DFT results

hexagonal Au1 Cu1 Sb3 (space group P-6c2, no. 188) | r²SCAN | N(EF) including spin-orbit coupling 0.41 per eV per atom
Sc5AgAu4 (space group P4/mmm) | r²SCAN | N(EF) including spin-orbit coupling 0.64 per eV per atom
cubic Au1 Zn7 (space group Fm-3m, no. 225) | r²SCAN | N(EF) including spin-orbit coupling 0.31 per eV per atom
cubic Pt1 Ru1 Zn1 Zr1 (space group F-43m, no. 216) | r²SCAN | N(EF) including spin-orbit coupling 0.09 per eV per atom | E_coh with spin-orbit coupling 5.27 eV/atom
tetragonal Au4 Bi1 Zn1 (space group P4/mmm, no. 123) | r²SCAN | N(EF) including spin-orbit coupling 0.30 per eV per atom
orthorhombic Gd3 Ir1 (space group Pnma, no. 62) | r²SCAN | N(EF) including spin-orbit coupling 0.81 per eV per atom
tetragonal Ir1 Ru1 Sc4 (space group P4/mmm, no. 123) | r²SCAN | N(EF) including spin-orbit coupling 0.64 per eV per atom | E_coh with spin-orbit coupling 5.36 eV/atom
rhombohedral Al2 Ir1 Sr1 (space group R-3m, no. 166) | r²SCAN | N(EF) including spin-orbit coupling 0.32 per eV per atom
monoclinic Al7 La3 Pt4 (space group C2/m, no. 12) | r²SCAN | N(EF) including spin-orbit coupling 0.48 per eV per atom | E_coh with spin-orbit coupling 5.10 eV/atom
tetragonal Cu1 Pt4 Sb3 Y2 (space group P-4m2, no. 115) | r²SCAN | N(EF) including spin-orbit coupling 0.44 per eV per atom
hexagonal La5 P1 Pb3 (space group P6_3/mcm, no. 193) | r²SCAN | N(EF) including spin-orbit coupling 0.19 per eV per atom
β-Mn-type Mo3Re2C | r²SCAN | N(EF) including spin-orbit coupling 0.80 per eV per atom
Li4AuTl3 (space group P4/mmm) | r²SCAN | N(EF) including spin-orbit coupling 0.32 per eV per atom
NiRhPtZn (space group I-4m2) | r²SCAN | N(EF) including spin-orbit coupling 0.51 per eV per atom | E_coh with spin-orbit coupling 4.39 eV/atom
monoclinic Ba1 Ge4 La1 Pt4 (space group Pm, no. 6) | r²SCAN | N(EF) including spin-orbit coupling 0.48 per eV per atom
cubic Sn1 Ti3 (space group Pm-3m, no. 221) | r²SCAN | N(EF) including spin-orbit coupling 0.82 per eV per atom
hexagonal Ir6 Mn1 V1 (space group P-6m2, no. 187) | r²SCAN | N(EF) including spin-orbit coupling 0.65 per eV per atom | E_coh with spin-orbit coupling 6.15 eV/atom
orthorhombic In1 Ir6 Sc5 (space group Immm, no. 71) | r²SCAN | N(EF) including spin-orbit coupling 0.09 per eV per atom
orthorhombic Co2 Pt3 Rh3 (space group Pmmm, no. 47) | r²SCAN | N(EF) including spin-orbit coupling 0.81 per eV per atom | E_coh with spin-orbit coupling 5.14 eV/atom
orthorhombic Co2 Ni3 Pt3 (space group Immm, no. 71) | r²SCAN | N(EF) including spin-orbit coupling 0.90 per eV per atom | E_coh with spin-orbit coupling 4.91 eV/atom
cubic Ga12 La4 Pt1 (space group Im-3m, no. 229) | r²SCAN | N(EF) including spin-orbit coupling 0.25 per eV per atom
Pd5SnAs (space group P4/mmm) | r²SCAN | N(EF) including spin-orbit coupling 0.49 per eV per atom
RhBiSb (space group P21/c) | r²SCAN | N(EF) including spin-orbit coupling 0.07 per eV per atom
Sc2Pt2In3Ge (space group Cm) | r²SCAN | N(EF) including spin-orbit coupling 0.24 per eV per atom